Computed values

compound  symmetry  case  method  remark  result  experiment
CeHfNi2  Amm2  -  DFT (r2SCAN)  -  compression modulus 119 GPa  -
ordered Cd0.5Zn0.5Te  I-42d  -  DFT (r2SCAN)  -  enthalpy of formation -0.56 eV/atom  -
LiGe3P3  Pbam  -  hybrid DFT (HSE06)  -  computed minimum direct energy gap 1.64 eV; computed energy gap including spin-orbit interaction 1.42 eV  -
Ru2WSi  P4/mmm  (102) surface, slab: large  learned potential, on a structure that it relaxed and DFT didn't  -  CO adsorption energy from a machine learning potential (structure relaxed with that potential, not DFT) -1.837 eV  -
tribasic magnesium phosphate  R-3m  -  DFT (r2SCAN)  -  theoretical density 3.44 g/cc; decomposition energy (negative if stable) 94 meV atom⁻¹; atomization energy per atom 5.43 eV/atom  Mg3(PO4)2 (farringtonite, P21/c): density 2.76 g/cm³
(14-50)-oriented Ca3TaO6 surface  R-3  -  DFT (r2SCAN)  -  specific surface energy 0.68 J/m²  -
La5AgTe4  C2/m  -  DFT (r2SCAN)  -  compression modulus 55 GPa  -
ZnMnTi2O6  R3  -  r²SCAN+U  -  compression modulus 184 GPa  -
CeBr2  P63/mmc  -  hybrid DFT (HSE06)  -  computed minimum direct energy gap 1.48 eV  -
Hf3GeO8  I-42m  -  DD-RSH-CAM with spin-orbit coupling  -  computed bandgap difference (lowest direct − fundamental, DD-RSH-CAM) 0.15 eV  -
MgAl2Te4  I-4  neutral Al vacancy  r²SCAN+rVV10  -  vacancy-induced change in total magnetic moment 1 μB  -
KNaS2  P-62m  -  r²SCAN+rVV10  -  theoretical density 2.01 g/cc; decomposition energy (negative if stable) 46 meV atom⁻¹; atomization energy per atom 3.09 eV/atom  -
(111)-oriented BaCuSb2 surface  Cmcm  -  r²SCAN+rVV10  -  work function Φ 3.47 eV  -
Ta2NbRu3  Pmma  -  DFT (r2SCAN)  -  enthalpy of formation -0.34 eV/atom  -
chromium gallium carbide  P63/mmc  -  DFT (r2SCAN)  -  E_surf for the lowest-energy termination of the most easily formed face in the C-rich limit 1.87 J/m²; work function Φ for the most stable facet and termination at the C-rich limit 4.50 eV  -
Ta3Os2  I4/mmm  -  DFT (r2SCAN)  -  theoretical density 18.66 g/cc; decomposition energy (negative if stable) 77 meV atom⁻¹; atomization energy per atom 8.33 eV/atom; Fermi-level density of states 0.70 per eV per atom  -
PmHO  R-3m  -  DD-r²SCANH  4f levels left out  difference between the lowest direct and fundamental band gaps (E_dir − Eg) in DD-r2SCANH 0.81 eV  -
Pb7CdSn8Te16  Cm  -  HSEsol  -  magnetic moment 0.00 Bohr magnetons per atom  -
L10 NiPt  P4/mmm  -  OFR2  -  enthalpy of formation -0.10 eV/atom  Pt0.5Ni0.5 (alloy, Fm-3m): formation enthalpy -9.264 kJ/mol, or -0.09601 eV/atom (298 K, solid solution, from solid Pt and Ni)
Ca3AgO4  Pm-3m  -  DFT (r2SCAN)  -  theoretical density 4.55 g/cc; decomposition energy (negative if stable) 7 meV atom⁻¹; atomization energy per atom 5.03 eV/atom; Fermi-level density of states 0.16 per eV per atom  -
ZnInAlTe4  I-4  -  hybrid DFT (HSE06)  -  computed minimum direct energy gap 1.91 eV; computed energy gap including spin-orbit interaction 1.61 eV  -
Li2NbOF5  Cm  -  r²SCAN+rVV10  -  conduction-band density of states effective mass 15.58 m0; m*_DOS,h 9.23 m0; smallest splitting between the lowest and next conduction bands near the conduction band minimum 0.90 eV; smallest principal value of the conduction-band effective mass tensor 5.22 m0; splitting between the spin-up and spin-down conduction band minima 0.00 eV; splitting between the lowest and next conduction bands at the conduction band minimum 1.09 eV  -
(101)-oriented ScCoSi surface  Pnma  -  DFT (r2SCAN)  -  work function Φ 3.35 eV  -
Fe2Co2Al  R-3m  -  DFT (r2SCAN)  -  max. atomic moment 2.93 μB; volume magnetization μ0M 1.61 T; magnitude of the spin polarization at the Fermi level 2 %; ferromagnetic stabilization energy relative to the lowest competing magnetic order 114 meV per magnetic atom  -
BaTiTeO6  P-31c  -  DFT (r2SCAN)  -  enthalpy of formation -2.45 eV/atom  -
barium zinc oxide  Cmcm  Va_{Zn}⁰  r²SCAN+rVV10  -  vacancy-induced change in total magnetic moment 1.76 μB  -
Ba7SrCr8F40  P1  -  r²SCAN+U  the magnetic order is undecided  magnetic moment 0.00 Bohr magnetons per atom  -
ScPtGe  Pnma  -  DFT (r2SCAN)  -  enthalpy of formation -1.15 eV/atom  -
Zn2MnTa2O8  C2/c  -  r²SCAN+rVV10  -  magnetic moment 0.00 Bohr magnetons per atom  -
PrAsO3  P21/m  -  r²SCAN+rVV10  -  modulus of rigidity (G) 57 GPa; E-modulus 146 GPa  -
Pr3Th5As8  R-3m  -  r²SCAN+rVV10  -  compression modulus 96 GPa  -
CsAg2BiS3  P21/c  -  DD-r²SCANH with spin-orbit coupling  -  computed bandgap 1.51 eV  -